First-principles data

harmonic transition-state theory on RPBE//rev-vdW-DF2 predicts that the dissociation of adsorbed cyclo[C(CH2CH3)(SiI2)CHCHCHCH] into adsorbed EtCp and SiI2 on the Si-terminated IrSi(011) surface (lattice parameters b < a < c) (remark: a lower path, on which other bonds change too, may exist) has a log10 k_fwd (s⁻¹) at 200 °C of 5.1, a log10 k_fwd (s⁻¹) at 300 °C of 6.6, a log10 k_fwd (s⁻¹) at 400 °C of 7.7 and a log10 of the reverse rate constant in s⁻¹ at 300 °C, per site at unit coverages of 1.5.
LAK on r²SCAN geometries gives an O atom (bonded to 2 Ga and 1 Zn; 2.72 Å from the defect) at interstitial H (charge -1; as a hydroxyl; nearest metals Zn at 2.4 Å, Zn at 2.5 Å, Ga at 2.5 Å, Ga at 2.8 Å and In at 3.2 Å) in amorphous In-Ga-Zn oxide (In:Ga:Zn = 1:1:4) (remark: such values missed their lab check; a learned potential made the glass; it may ionize in a larger cell; metals trap two of the electrons, and in HSE06 such forms are almost never as stable as charge +1; includes a lasting rearrangement of the glass) a C_Q(¹⁷O) of 5.29 MHz.
rev-vdW-DF2 predicts that the elementary step CH3NH* → CH3N* + H* on the N-terminated (10-11) surface of ε-phase TaN has a nitrogen-hydrogen distance in the activated complex (bond being broken) of 1.43 angstrom, a ν_imag of the transition state (magnitude, slab frozen) of 1329 cm^-1, a net QTAIM charge on the adsorbate in the transition state of -1.00 e and a ZPE difference between transition state and initial state of -0.19 eV.
r²SCAN+rVV10//rev-vdW-DF2 predicts that CH3CH(CH3)CH3 adsorbed on Al/Co-terminated CoAl(110) (remark: the same calculation in rev-vdW-DF2 missed its lab check on binding energies; the slab's lower magnetic state isn't used) has a harmonic Gibbs free energy of adsorption at 10 Pa and 200 °C of 0.57 eV, a harmonic Gibbs free energy of adsorption at 10 Pa and 300 °C of 0.79 eV and a harmonic Gibbs free energy of adsorption at 10 Pa and 400 °C of 1.02 eV.
PBE0-D3(BJ)//ωB97X-D3(BJ) gives the gas-phase dissociative electron attachment e⁻ + SiMe3(CH2tBu) → SiMe2(CH2tBu) + CH3⁻ (remark: not checked against measurements) a reaction threshold energy from thermochemistry at 0 K of 3.79 eV.
r²SCAN-D4//ωB97X-D3(BJ) predicts that the gas-phase MoO2Br2 + Zn(C2H5)2 ligand-exchange product complex before dissociation into MoO2(C2H5)Br and Zn(C2H5)Br (singlet) (remark: not checked against measurements) has a relative enthalpy at 298 K (vs. separated reactants) of -98.5 kJ mol⁻¹.
transition-state theory on r²SCAN+rVV10 (no better than guessing on published processes) predicts that the initial uptake of (2,4-dimethylpentadienyl)(ethylcyclopentadienyl)ruthenium after the inhibitor butanethiol (100 Pa; a full layer wherever it stays) on clean TiN(100) slab versus an a-Si3N4 slab with mixed termination (4.3 NH2 + 4.3 NH per nm²) (precursor at 10 Pa) (remark: this method missed its lab check on sticking probabilities; first steps on ideal surfaces, not a film's selectivity; one patch of a glass that a learned potential made; the limits are for a further step that takes 1 s or no time; the slab has a lower form; this approach missed its lab check on selectivity; uptake on Si3N4 may be too low; uptake on TiN(100) is rough) has a lower limit of log10(uptake rate on TiN(100) / uptake rate on Si3N4) at 150 °C of -83.5 and an upper bound on log10(r_TiN(100)/r_Si3N4) at 150 °C of -75.8.
DD-PBE0 predicts that amorphous indium zinc oxide (In:Zn = 1:2 in atomic ratio) with interstitial hydrogen (156-atom sample no. 5) (remark: a learned potential made the glass; the activation energy is too high, to judge by measurements) has a long-range migration enthalpy E_m from the ground-state site, q = +1 of 1.34 eV.
HSE06 gives Au at an interstitial site (Au_i) in monoclinic hafnia (charge +2, spin 1/2, about Ci symmetry, nucleus: Hf with 7 O at 2.02 to 2.32 Å, 3.32 Å from the atom with the most spin, mean of 2 alike) (remark: this charge is never the stable one) a net spin within the atom's Voronoi cell of 0.000 electrons.
HISS predicts that Ga on As's site near the interface of pseudomorphic Al0.25Ga0.75As on GaAs(001) (4.9 Å into the Al0.25Ga0.75As from interface 1, at a site bonded to 1 Al + 3 Ga) (remark: one site in one model; the same calculation in HSE06 missed its lab check) has an effective correlation energy U (negative for negative-U behavior), charge state 0 of 0.51 eV and an effective correlation energy U (negative for negative-U behavior), charge state -1 of 0.35 eV.
r2SCAN gives the Σ11 (332)[1-10] symmetric tilt grain boundary in CsCl-type IrAl a nearest-neighbor Al-Al distance (shortest) of 2.93 angstrom, a shortest Al-Ir contact of 2.48 angstrom and a nearest-neighbor Ir-Ir distance (shortest) of 2.74 angstrom.
RPBE//rev-vdW-DF2 predicts that the reaction MoO2I2(g) + 2 SiH4(g) → Mo(s) + 2 SiO(g) + 4 H2(g) + 2 I(g) (remark: this method missed its lab check, putting depositions too far uphill) has an electronic energy of reaction of 5.61 eV, a Δ_rG at 200 °C, p_i = 1 bar for every gas of 2.65 eV, a Δ_rG at 300 °C, p_i = 1 bar for every gas of 2.07 eV and a Δ_rG at 400 °C, p_i = 1 bar for every gas of 1.49 eV.
RPBE gives cubic rhodium metal (Rh) (Fm-3m) (in uniaxial strain normal to (100), lateral lattice held) (remark: past the first instability in r2SCAN) a true tensile stress σ at ε = 12% of 30.3 GPa, a true tensile stress σ at ε = 15% of 33.5 GPa, a true tensile stress σ at ε = 18% of 35.2 GPa, a true tensile stress σ at ε = 21% of 35.9 GPa, a true tensile stress σ at ε = 24% of 36.1 GPa and a true tensile stress σ at ε = 27% of 35.9 GPa.
r2SCAN predicts that an O atom (bonded to 3 In and 1 Zn; 3.06 Å from the defect) at interstitial H (charge -1; as a hydroxyl; nearest metals In at 2.5 Å, In at 2.7 Å, Zn at 2.8 Å, Zn at 2.8 Å and In at 2.9 Å) in amorphous mixed oxide of indium, gallium and zinc in the atomic proportions 2:1:1 (remark: not checked against measurements; a learned potential made the glass; the structure isn't a minimum in HSE06; metals trap two of the electrons, and in HSE06 such forms are almost never as stable as charge +1; includes a lasting rearrangement of the glass; without the cell's charged background, about 0.2 eV higher per unit of positive charge; with the core hole its sign may differ) has an initial-state oxygen 1s core-electron binding energy minus its mean value in the film without defects of 0.12 eV and an initial-state chemical shift of the O 1s XPS binding energy from the same atom's defect-free value of 0.37 eV.
HSE06 on r²SCAN+rVV10 geometries predicts that w-Al0.67Sc0.33N with 12.5% O on the anion sublattice and 4.17% compensating vacancies on the cation sublattice (stress-free, one quasi-random Al30Sc16N42O6 cell, uniform polarization reversal through the layered hexagonal structure) (remark: not checked against measurements) has a transition-state energy for polarization switching, relative to the initial polar state of 98.8 meV per formula unit.
ωB97M-V//r²SCAN+rVV10 gives the reaction [C2H3O2]* + HfCp2Me2 → Me* + [C2H3O2]Hf(C5H5)2Me (HfCp2Me2 = bis(cyclopentadienyl)dimethylhafnium) at a full inhibitor layer of acetic acid (bound by AcOH + OH* → C2H3O2* + H2O; 3.4 per nm²) on amorphous SiO2 film surface with an areal OH density of 4.1/nm² (1.45 nm² cell) (remark: not checked against measurements; one patch of a glass that a learned potential made; the slab has a lower form) an energy of the adsorbed products relative to the separated reactants of -1.70 eV.